When MoMnRh$_{2}$ (I4/mmm) is calculated with r2SCAN, the elastic stiffness constant C$_{11}$ is 281 GPa, the elastic stiffness constant C$_{12}$ is 169 GPa, the elastic stiffness constant C$_{13}$ is 183 GPa, the elastic stiffness constant C$_{33}$ is 361 GPa, the elastic stiffness constant C$_{44}$ is 142 GPa and the elastic stiffness constant C$_{66}$ is 152 GPa.
We ran r2SCAN on Mn$_{2}$Pd$_{2}$Au$_{5}$ (Cc) and found that its average Mn Bader charge is 1.03 e, its average Pd Bader charge is -0.16 e and its average Au Bader charge is -0.35 e.
We ran r2SCAN on Sr$_{2}$Au$_{6}$ZnAl (C2/m) and found that its Au–Al nearest-neighbor distance is 2.56 angstrom, its Au–Zn nearest-neighbor distance is 2.59 angstrom and its Sr–Au nearest-neighbor distance is 3.22 angstrom.
We ran r²SCAN+U on alluaudite-type NaMn$_{3}$(HPO$_{4}$)$_{2}$(PO$_{4}$) and found that its net magnetic moment μ is 0.00 μB/atom.
When Ni11Ge2Se4 (P4mm) is calculated with HSE06, the calculated band gap is 0.00 eV.
We ran r2SCAN on PrCoSi (P4/nmm) and found that its ω$_{p}$ is 2.24 eV, its root mean square (RMS) electron velocity on the Fermi surface is 3.50 ×10⁵ m/s, its λ × ρ$_{0}$ is 37.6 ×10⁻¹⁶ Ω m², its minimum unscreened plasma frequency is 1.58 eV, its max. plasma freq. is 2.50 eV and its ρλ product along the best axis is 30.6 ×10⁻¹⁶ Ω m².
When TiTaSi$_{2}$As$_{2}$ (P4mm) is calculated with r2SCAN, the heat of formation is -0.62 eV per atom.
When C$_{4}$H$_{4}$Br$_{2}$CuN$_{8}$O$_{6}$ (P2$_{1}$/c) is calculated with r²SCAN+rVV10, the Bader volume averaged over Cu sites is 9.1 Å3, the Bader volume averaged over C sites is 8.3 Å3, the Bader volume averaged over O sites is 15.9 Å3, the Bader volume averaged over N sites is 12.2 Å3, the Bader volume averaged over H sites is 4.6 Å3 and the Bader volume averaged over Br sites is 14.5 Å3.
We ran r2SCAN on Ag$_{5}$Ga$_{2}$ (C2/c) and found that its Ag–Ga nearest-neighbor distance is 2.79 angstrom.
When Ba$_{6}$N$_{3}$IBr$_{2}$ (P-3m1) is calculated with r²SCAN+rVV10, the E(VB) − E(VB−1) is 0.00 eV.
When La$_{2}$FeSn$_{4}$ (Amm2) is calculated with r2SCAN, the d ln μ/d ln V of the magnetic moment μ is 0.61 and the bulk modulus is 58.9 GPa.
When K$_{3}$ScV$_{2}$O$_{8}$ (P-3m1) is calculated with HSE06, the calculated E$_{g}$ (direct) is 4.80 eV and the calculated E$_{g}$^SOC is 4.71 eV.
We ran HSE06 on KLiCeO$_{3}$ (P2$_{1}$/m) and found that its calculated band gap is 4.24 eV.
When NbRh$_{2}$ (Cmmm) is calculated with r2SCAN, the Nb 4d PDOS at E$_{F}$ (states/eV/Nb atom) is 0.74 and the Rh 4d PDOS at E$_{F}$ (states/eV/Rh atom) is 0.42.
We ran r2SCAN on RbLi2H3 (I4/mmm) and found that its in-plane (ab) hole effective mass is 0.38 m_e and its hole effective mass along c is 4.2 m_e.
We ran r²SCAN+rVV10 shifted to the HSE06 gap on TiCl4 (P21/c) and found that its refractive index n (λ → ∞) is 1.85, its ε$_{∞}$ is 3.42, its index of refraction at 589 nm is 1.91, its birefringence in the long-wavelength limit is 0.002, its birefringence Δn at 589 nm is 0.002 and its Abbe value is 20.
When nickel(II) chromite (Ima2) is calculated with HSE06, the calculated band gap is 3.68 eV. Experiment gives NiCr2O4 (spinel, Fd-3m) an optical gap of 1.8 eV (ceramic, 298 K, direct-transition plot, UV-Vis absorption).
When Y8Ge3TeSe4 (R-3m) is calculated with r²SCAN+rVV10, the number of electrons in occupied 4d states per Y atom is 2.0, the number of electrons in occupied 4s states per Ge atom is 1.3, the centre of gravity of the occupied Ge 4s states with respect to the Fermi energy is -8.36 eV, the number of electrons in occupied 4p states per Ge atom is 3.3, the centre of gravity of the occupied Ge 4p states with respect to the Fermi energy is -1.89 eV and the number of electrons in occupied 5s states per Te atom is 1.6.
We ran r2SCAN on ScPdPtAu (I-4m2) and found that its Bader volume averaged over Sc sites is 9.8 Å3, its Bader volume averaged over Pd sites is 17.0 Å3, its Bader volume averaged over Pt sites is 20.2 Å3 and its Bader volume averaged over Au sites is 19.1 Å3.
We ran r2SCAN on ScMgIr$_{2}$ (Fm-3m) and found that its Bader volume averaged over Sc sites is 9.2 Å3, its Bader volume averaged over Mg sites is 4.9 Å3 and its Bader volume averaged over Ir sites is 24.3 Å3.
We ran r²SCAN+rVV10 shifted to the HSE06 gap on FrAcS$_{2}$ (R-3m) and found that its refractive index at 589 nm (E ⊥ c) is 2.19 and its n$_{c}$(589 nm) is 2.13.
We ran r2SCAN on Nd$_{7}$VO$_{4}$Se$_{8}$ (Pbam) and found that its local magnetic moment on V excluding 4f moments is 1.48 μB.
We ran r2SCAN on barium bismuth tantalate (Cmc2$_{1}$) and found that its electron m* (∥ c) is 0.34 m_e and its electron effective mass m$_{e}$* along the b direction is 0.36 m_e.
We ran r2SCAN on LaY$_{6}$Pd$_{3}$ (Cmc2$_{1}$) and found that its ω$_{p}$ is 1.05 eV, its root mean square (RMS) electron velocity on the Fermi surface is 1.24 ×10⁵ m/s, its λ × ρ$_{0}$ is 59.6 ×10⁻¹⁶ Ω m², its minimum unscreened plasma frequency is 0.84 eV, its max. plasma freq. is 1.36 eV and its ρλ product along the best axis is 38.9 ×10⁻¹⁶ Ω m².